Simulation summary

| Compound | Symmetry | Case | Theory | Remark | Result |
|---|---|---|---|---|---|
| interstitial H in amorphous In-Ta oxide (In:Ta = 5:1) | - | mean over sites | r2SCAN + transition-state theory | a learned potential made the glass; not checked against measurements; in r2SCAN it would probably ionise first at most sites | log10(rate/s⁻¹) at T = 100 °C, metal-bound H hopping to another metal by the lowest-barrier path, charge -1 0.7; log10(rate/s⁻¹) at T = 250 °C, metal-bound H hopping to another metal by the lowest-barrier path, charge -1 4.3; log10(rate/s⁻¹) at T = 400 °C, metal-bound H hopping to another metal by the lowest-barrier path, charge -1 6.3 |
| amorphous HfO$_2$ surface model (OH coverage = 6.7 nm⁻²) | - | band of the antisymmetric Hf-O stretch of O bonded to three Hf (mixed with the skeletal bend at Hf bonded to two Cl and four O; Hf-O stretch of O bonded to two Hf; one mode per cell) at the reacting site after the step O-H* + O-HfCl3* → (O)2HfCl2* + HCl (earlier: HfCl4 binds at O-H and loses Cl as HCl), cell area 1.2 nm² | r2SCAN+rVV10 | one small patch, and a learned potential made the glass; the product may have lower forms | avg. bond length (stretching bonds) 2.025 Å; k$_∥$ (Cartesian, interatomic, along the bond) 9.5 eV/Å²; relative contribution of the named vibration to the band 43 % |
| Si$_3$H$_8$(ads) → SiH$_3$SiH$_2$SiH$_2$(ads) + H(ads) over F-precovered (12.3 per nm²) Ru/Si-terminated RuSi(110) of the CsCl type | - | surface cell area 0.97 nm² | harmonic transition-state theory on r2SCAN+rVV10//rev-vdW-DF2 | the same calculation in rev-vdW-DF2 missed its lab check on clean surfaces' barriers; the layer has a lower arrangement that the search missed; the surface itself rearranges; counts from the reactant's rearranged layer; may include a further rebuilding of the surface | log₁₀ of the reaction probability per gas-surface collision at 300 °C, without blocking by the layer 0.0 |
| elementary step HI* + O* → OH* + I* on Ni$_2$Al$_3$(10$\bar{1}$1) with Al termination | - | - | rev-vdW-DF2 | this method missed its lab check | barrier height from the separately adsorbed reactants 0.16 eV |
| Al(N(CH3)2)2(acac) adsorbed on Al/Cu-terminated θ-CuAl2(101) | - | acac: acetylacetonate | rev-vdW-DF2 | - | closest Al(ads)–Cu(surf) contact 2.46 Å; minimum Al(ads)-Al(surf) bond distance 3.02 Å; closest N(ads)–Al(surf) contact 1.96 Å; longest C–C bond in the adsorbed species 1.50 Å; longest intra-adsorbate Al-O bond length 1.88 Å; longest intra-adsorbate C-O bond length 1.30 Å |
| surface reaction CH$_3$CH$_2$OH_ads → CH$_2$CH$_2$OH_ads + H_ads on Mo(110) with 10.7 × 10¹⁴ cm⁻² of preadsorbed O | - | surface cell area 1.12 nm² | RPBE//rev-vdW-DF2 | the layer has a lower arrangement that the search missed; the layer rearranges into a higher form than its reference, and a lower one may exist; any barrier to entering the layer is left out | energy of the activated complex relative to the reactant in the gas phase 1.09 eV |
| OH-covered wurtzite ZnO(0001) with 5.6 bridging OH groups per nm² | - | reaction O-SnBr3* + H2O → O-SnBr2(OH)* + HBr (co-reactant's ligand exchange; following O-H* + SnBr4 → O-SnBr3* + HBr; the grafted Sn is bonded to one O and one OH of the surface), 1.08 nm² surface cell | r2SCAN+rVV10 | other bonds change too; the polar slab has an unscreened field; the reference surface relaxed to a lower form; the saddle covers only part of the step; the saddle may be that of another motion | Bader charge of the reacting Zn atom at the transition state 1.25 e; Bader charge of the reacting Sn atom at the transition state 2.11 e; Bader charge of the reacting Br atom at the transition state -0.62 e; Bader charge of the reacting O atom at the transition state -1.21 e; Bader charge of the reacting H atom at the transition state 0.56 e |
| adsorbate-free β-Si$_3$N$_4$(0001) | - | etch step SF6(g) → F (on 1 Si) + SF5 (on 1 N and 1 Si) (SF6 breaking its S-F bond), 1.50 nm² surface cell | HSE06-D3(BJ)//r2SCAN+rVV10 | not checked against measurements; the surface is metastable, as it has a lower form | adsorption energy ΔE$_{ads}$ of the unreacted species (more negative = more strongly bound) -0.24 eV; energy of the product state with respect to the non-interacting reactants -4.19 eV |
| wurtzite AlN | P63mc | Sc on Al's site next to Zr on Al's site, charge -1, spin 1, about Cs symmetry, nucleus: Sc with 4 N at 2.07 to 2.13 Å, part of the defect, 2.79 Å from the atom with the most spin | r2SCAN on HSE06 geometries | - | site spin magnetisation (Voronoi-cell integration) 0.460 electrons |
| one indium atom incorporated on the titanium sublattice of TiSi at 0.4 Å below the Si/Ti-terminated (210) face | - | a > c > b | rev-vdW-DF2 | - | Δz of In from the topmost clean-surface atoms (positive outward) 0.17 Å; In off-centering distance 0.60 Å; d$_{min}$(In–Si) 2.68 Å; d$_{min}$(In–Ti) 3.21 Å; partial charge on In from Bader analysis 0.31 e; maximum relaxation distance of any host atom 0.18 Å |
| In-Ga-Zn oxide (amorphous, 2:1:2 metal atomic ratio) | - | H that isn't a hydroxyl's at an O vacancy holding one H (charge 0; with one electron trapped on metals) | HSE06 on r2SCAN geometries | not checked against measurements; a learned potential made the glass; such forms are almost never the stable ones; some sites may ionize in a larger cell; some sites have a separate and much higher structure than the next lower charge's | isotropic part of the hydrogen-1 hyperfine tensor averaged over 12 sites 45 MHz; lowest isotropic hyperfine constant of ¹H across 12 sites -2.0 MHz; maximum isotropic ¹H hyperfine coupling constant over 12 sites 101 MHz; site-to-site variation in the isotropic ¹H hyperfine coupling (1σ, 12 sites) 36 MHz |
| In-Ga-Zn oxide (amorphous, 1:4:1 metal atomic ratio) | - | Ga atom (bonded to 4 O; 3.32 Å from the defect) at interstitial H (charge -1; as a hydroxyl; nearest metals Ga at 2.4 Å, Ga at 2.7 Å, In at 2.8 Å, In at 3.0 Å and Ga at 3.1 Å) | HSE06 on r2SCAN geometries | such values missed their lab check; a learned potential made the glass; metals trap two of the electrons, and in HSE06 such forms are almost never as stable as charge +1; the sign means little, as η is near 1 | gallium-71 quadrupolar coupling C_Q -26.2 MHz |
| gas-phase silylation Sc(Me-amd)3 + SiH4 → Sc(Me-amd)2(SiH3) + HMe-amd | - | HMe-amd: N,N'-dimethylacetamidine, Me-amd: N,N'-dimethylacetamidinate | ωB97X-D3(BJ) | - | R_Sc–N (reacting bond in reactant 1) 2.18 Å; Mayer's bond order for the reacting scandium-nitrogen bond in the first-listed reactant 0.99; Hirshfeld atomic charge on scandium in reactant 1 0.50 e; R_H–Si (reacting bond in reactant 2) 1.48 Å; Mayer bond order of the reacting H-Si bond in the second reactant 0.96 |
| amorphous Ga-Zn oxide (Ga:Zn = 1:1) | - | O atom (neighbours Ga at 1.85 Å (which has 4 O), Ga at 1.94 Å (4 O), Ga at 2.00 Å (5 O), Zn at 2.13 Å (4 O); 3.28 Å from the defect) at an O vacancy (charge +2; the missing O was bonded to 2 Ga and 1 Zn; nearest metals Ga at 2.7 Å, Ga at 3.2 Å, Ga at 3.3 Å, Zn at 3.4 Å and Ga at 3.5 Å) | HSE06 ΔSCF on r2SCAN geometries | not checked against measurements; a learned potential made the glass; includes a lasting rearrangement of the glass; without the cell's charged background, about 0.2 eV higher per unit of positive charge | O 1s core-level binding energy shift relative to the O average in the defect-free film 1.04 eV |
| low quartz (silica) | - | Cu in an interstitial position adjacent to a Ga dopant on a Si site, charge +1, spin 1/2, about C1 symmetry, nucleus: O with 2 Si at 1.68 Å and 1 Cu at 1.93 Å, 1.93 Å from the atom with the most spin | DD-PBE0 on HSE06 geometries | - | isotropic part of the ¹⁷O hyperfine tensor -24.5 MHz; ¹⁷O dipolar hyperfine coupling T (A∥ = a$_{iso}$ + 2T) -5.66 MHz; ¹⁷O nuclear quadrupole coupling e²Qq/h 5.10 MHz; site spin magnetisation (Voronoi-cell integration) 0.025 electrons |
| the reaction Ir(CH2CHCH2)(CO)3* → Ir(CO)3* + CH2CHCH2* on Ir(211) precovered with 7.7 NH per nm² | - | 1.82 nm² cell | RPBE//rev-vdW-DF2 | an adsorbed state may be short-lived; it may split as it lands; the barrier may be far too high, as the path may not begin at the reactant's lowest pose | forward barrier E$_a$,fwd, referenced to the adsorbed reactant 1.44 eV |